Calculated properties

At the SOGGA level, a neutral W vacancy defect (Vac<sub>W</sub>) (site 1 of 2) in TaWMoP<sub>3</sub> (space group Pmm2) (48-atom supercell, referenced to the pure elements) (remark: doubtful: it includes the strain energy of another functional's geometry) shows a formation energy of 1.94 eV.

At the r²SCAN level, a Vac_{Ag}^{0} center (site 1 of 2) in Ag2MnAlS4 (space group I-4) (32 atoms per supercell) (remark: doubtful: the average over energy may be far from the value at the Fermi level itself, and can even change the other way) shows a density of states within about 0.4 eV of the Fermi level of 0.373 states/eV per atom.

At the HSE06 level, a neutral Hf vacancy defect (Vac<sub>Hf</sub>) (site 2 of 3) in Hf<sub>5</sub>Zn (space group P4/mmm) (Zn-rich environment, 24 atoms per supercell) (remark: doubtful: it includes the strain energy of another functional's geometry) shows a formation energy of 2.25 eV.

According to PBEsol, a neutral In-on-P antisite (next to 3 B) in InB4P5 (space group Cm) (30-atom cell) has a density of states within about 0.4 eV of the Fermi level of 0.116 states/eV per atom.

At the PBEsol level, Ba<sub>6</sub>Ga<sub>5</sub>N (space group R-3c) shows a density of states within about 0.4 eV of the Fermi level of 0.474 states/eV per atom.

According to HSE06, L21 MnCu<sub>2</sub>Al has a calculated band gap of 0.00 eV. Experiment gives it a band gap of 0 eV (Heusler, metallic, no gap).

According to r²SCAN, a neutral H interstitial defect (H<sub>i</sub>) in VMoPt<sub>14</sub> (space group P4/mmm) (32-atom supercell, referenced to the pure elements) has a formation energy of 0.56 eV.

At the HSE06 level, a neutral O vacancy defect (Vac<sub>O</sub>) (site 1 of 4) in HfW<sub>2</sub>TiO<sub>8</sub> (space group Imm2) (supercell of 36 atoms) shows a density of states within about 0.4 eV of the Fermi level of 0.159 states/eV per atom.

At the PBEsol level, the (010) surface of Ca<sub>3</sub>Mg<sub>2</sub>Ga (space group Cmmm) (d<sub>slab</sub> = 16.1 Å) shows a surface energy of 0.67 J/m2.

At the PET-OMat-S (machine-learned potential) level, Ni<sub>2</sub>AuSn<sub>4</sub> (space group R-3m) shows a formation energy of -0.22 eV/atom.

At the r2SCAN+rVV10 level, the (101) surface of Rb<sub>2</sub>ZrCl<sub>4</sub>Br<sub>2</sub> (space group I4/m) (d<sub>slab</sub> = 17.9 Å) (remark: doubtful: it includes the strain energy of another functional's geometry) shows a surface energy of 0.13 J/m2.

According to r²SCAN, the (110) surface of Ti<sub>2</sub>MoCu (space group P4/mmm) (d<sub>slab</sub> = 8.9 Å) has a mean distance to the nearest neighbour of 2.593 Å, a distance between the film's outermost nuclei of 6.602 Å and a shortest distance between two atoms of 2.578 Å.

According to HSE06, In<sub>2</sub>GaBP<sub>4</sub> (space group Pmm2) has a formation energy of -0.18 eV/atom.

According to WC, a Ge atom occupying a N lattice site (Ge<sub>N</sub>) (5-fold site) in Rb<sub>2</sub>N<sub>3</sub>I (space group P4/mbm) (1/12 substitution) (remark: doubtful: it includes the strain energy of another functional's geometry) has a substitution energy of 2.93 eV.

According to MS1, a Zr atom occupying a Nb lattice site (Zr<sub>Nb</sub>) in Nb<sub>2</sub>Zn<sub>3</sub>Ga (space group R-3m) (1/8 substitution) (remark: doubtful: it includes the strain energy of another functional's geometry) has a substitution energy of -0.41 eV.

At the r2SCAN+D3(BJ) level, Zn substituting for Ga (next to 4 Sb) in Ga7P2As2Sb3 (space group P1) (1 in 14) shows a calculated gap between filled and empty levels of 0.000 eV.

According to r2SCAN+SOC, TaNb4VC3 (space group P3m1) has a density of states within about 0.4 eV of the Fermi level of 0.410 states/eV per atom.

According to r2SCAN+D3(BJ), a neutral I interstitial (I<sub>i</sub>) in iodine (space group P2/c) (supercell of 32 atoms) (remark: doubtful) has a net spin moment of the cell of 1 μB.

At the HSE06 level, I substituting for Se in CdGa4Sb4Se (space group Cm) (1 in 4) shows a calculated widest gap near the Fermi level of 0.519 eV and a calculated gap between filled and empty levels of 0.000 eV.

At the PBEsol level, ScCu3Ga2 (space group P63/mmc) shows a density of states within about 0.4 eV of the Fermi level of 0.382 states/eV per atom.

According to r²SCAN, the (100) surface of Rb<sub>2</sub>CuTaS<sub>4</sub> (space group Fddd) (d<sub>slab</sub> = 5.5 Å) has an ionization potential of 4.43 eV.

At the optPBE-vdW level, the (110) surface of BaO6Br2 (space group C2/c) (12.3 Å film) shows an electron affinity of 2.57 eV.

At the HSE12s level, the (110) surface of CdZnS2 (space group I-42d) (4.0 Å film) shows a calculated band gap of 3.52 eV.

According to r²SCAN, a Zr atom occupying a Hf lattice site (Zr<sub>Hf</sub>) in ordered Hf<sub>0.5</sub>Ti<sub>0.5</sub>Al (space group P4/mmm) (1/8 substitution) has a density of states within about 0.4 eV of the Fermi level of 0.731 states/eV per atom.